Lu6Al2O (space group Fm-3m) by r2SCAN+rVV10 -> enthalpy of formation -0.88 eV/atom
BaMgO2 (space group P4/nmm) by PBEsol+D3(BJ) -> enthalpy of formation -2.89 eV/atom
In2CoSn (space group P63/mmc) by PBEsol -> enthalpy of formation 0.15 eV/atom
Au5AgZn (space group P4/mmm) by TM (remark: doubtful: it includes the strain energy of another functional's geometry) -> enthalpy of formation -0.01 eV/atom
BaIn2AgZn (space group I4mm) by optPBE-vdW -> enthalpy of formation -0.34 eV/atom
Cs2AgBr (space group R3m) by revTPSS (remark: doubtful: it includes the strain energy of another functional's geometry) -> enthalpy of formation -0.75 eV/atom
RuPdO2 (space group R-3m) by r2SCAN -> enthalpy of formation -0.69 eV/atom
Ba4Mg2BiAsSb2 (space group Pm) by PBEsol -> enthalpy of formation -0.90 eV/atom
RuRh2Al4 (space group Cmmm) by HSE06 (remark: doubtful: it includes the strain energy of another functional's geometry) -> enthalpy of formation -0.99 eV/atom
Cs2MgPbSe3S (space group Cm) by PBEsol -> enthalpy of formation -0.87 eV/atom
CsAlS2 (space group Ama2) by vdW-DF-cx (remark: doubtful: it includes the strain energy of another functional's geometry) -> enthalpy of formation -1.43 eV/atom
CsRbTlInTe2 (space group Pm) by PBEsol+D3(BJ) (remark: doubtful: it includes the strain energy of another functional's geometry) -> enthalpy of formation -0.53 eV/atom